Computed values

formula	space group	case	theory	result
Mn3Cu3As2P	No. 189	-	r2SCAN	energy advantage of parallel spin alignment over the best alternative arrangement -233 meV per magnetic atom
VCrP	No. 129	-	PBE	shear modulus μ 95 GPa; modulus of elasticity 248 GPa
Fe3Ni3H2	Cmmm	-	r2SCAN	net magnetic moment μ 1.28 μ_B/atom
RbLi3SiO4	P-1	-	HSE06	theoretical bandgap 6.21 eV
Li2BeS2	P-4m2	-	PBE	net magnetic moment μ 0.00 μ_B/atom
MgFeCo2	No. 225	species: Be	r2SCAN	energy given off on taking up solid Be 0.36 eV per Be atom; first-step mass gain due to Be uptake 4.2 %
Cr(SO4)F	C2/c	-	HSE06	band gap narrowing due to parallel spin alignment (HSE06) 0.66 eV; FM-state bandgap (HSE06) 4.05 eV
Ag3Au2In5Se10	No. 5	-	HSE06	theoretical Eg (direct) 1.01 eV
K2SrCr2O8	No. 166	-	r2SCAN	theoretical bandgap 3.14 eV
Fe2(AsO4)(PO4)	No. 5	-	r2SCAN+U	crystal density 2.79 g/cm3
Fe2GaGe2	C2/m	-	r2SCAN	formation energy 0.10 eV per atom
Cu2NiO4	No. 15	-	r2SCAN+U	formation energy -0.78 eV per atom